DFT results

- F6 Fr1 Os1 (R-3m, #166), (10-10) plane strained biaxially by +2%, remaining dimensions unchanged: r2SCAN+D3(BJ)-ATM magnetization M 0.4 μB/atom
- Sn1 Te8 V4 (F-43m, #216): DFT (PBEsol) volumetric mass density 6.776 g/cm3, ⟨dNN⟩ 2.658 angstrom, a-axis lattice constant 10.96 angstrom, average distance from the Sn site to its 4 nearest neighbors 2.735 angstrom
- B1 Ga1 P2 (R3m, #160), (0001) plane strained biaxially by +3%, remaining dimensions unchanged: DFT (PBEsol) calculated band gap 0.6 eV
- lutetium tantalate (P2/c, #13): HSE06 hybrid DFT (remark: without LO-TO splitting) highest optical phonon frequency at Γ 833 1/cm
- As3 In7 P2 Sb2 (R3m, #160), -2.25% uniaxial strain parallel to [1-100]: r2SCAN meta-GGA lowest zone-center optical phonon frequency (negative if imaginary) 22.81 1/cm
- Au1 Pt1 (P-6m2, #187): WC average DOS within approximately ±0.2 eV of the Fermi level 1.314 states/eV per atom, average band velocity magnitude at EF 2.982 10⁵ m/s
- Mn1 Mo4 (R-3m, #166): MS-PBEl (remark: not the ground state) magnetization M 0.5 μB/atom
- magnesium metavanadate (C2/m, #12), -3.6% [100] uniaxial strain, lateral dimensions fixed: r2SCAN meta-GGA (remark: doubtful: a label or description may not fit the structure that was computed) lowest zone-center optical phonon frequency (negative if imaginary) 119.5 1/cm, one-third of the trace of the high-frequency dielectric tensor 3.993